DFT results

tetragonal Mo3C2 (space group P4/mbm), at the lattice parameters of Mo3B2; HSE06 hybrid DFT; density of states within about 0.2 eV of the Fermi energy: 0.546 states/eV per atom
orthorhombic WNb2Pt (space group Amm2); HSE03; density of states within about 0.2 eV of the Fermi energy: 0.809 states/eV per atom
rhombohedral IrAgNi2Al4 (space group R-3m); GGA-PBEsol; density of states within about 0.2 eV of the Fermi energy: 0.346 states/eV per atom; polycrystalline shear modulus in the Voigt-Reuss-Hill approximation: 62.01 GPa; Hill-averaged Young's modulus: 165.8 GPa; c11: 282.0 GPa; c12: 128.2 GPa; c13: 104.8 GPa
orthorhombic Cr3Fe (space group Cmcm); r2SCAN meta-GGA (remark: doubtful: the cells may be in different spin or electronic states, so their differences needn't come from the stated change); density of states within about 0.2 eV of the Fermi energy: 0.739 states/eV per atom